Calculated properties

When the reaction CHO2* + H* → H2 + CO2* at a full inhibitor layer of HCOOH (bound by HCOOH + OH* → CHO2* + H2O; 4.5 per nm²) on a-Al2O3 (7.2 OH/nm²) (1.11 nm² cell) is calculated with r2SCAN+rVV10 (remark: this method missed its lab check on layers' densities and losses; one patch of a glass that a learned potential made; the slab has a lower form), the largest local barrier along the path, from an on-path minimum is 2.09 eV.